bixbyite In2O3 (space group Ia-3), Sc on In's site, charge +1, spin 1/2, on the In site with 6 O at a mean 2.19 Å, about C1 symmetry, nucleus: In with 5 O at 2.08 to 2.19 Å, 2.52 Å from the atom with the most spin | HSE06 (remark: the isotropic part lacks core polarization) | smallest-magnitude principal value of the ¹¹⁵In hyperfine tensor -244 MHz | principal ¹¹⁵In hyperfine coupling constant of intermediate magnitude -250 MHz | largest-magnitude principal component of the indium-115 hyperfine interaction -258 MHz